[GGA-PBEsol] cubic FePtNi6 (No. 225): ΔH_mix relative to PtNi3 (Pm-3m) and FeNi3 (Pm-3m) = 13.33 meV/atom, VRH Poisson's ratio = 0.302, longitudinal sound velocity vl (polycrystalline) = 5.777 km/s, isotropic aggregate VS = 3.075 km/s, ΘD (elastic) = 457.2 K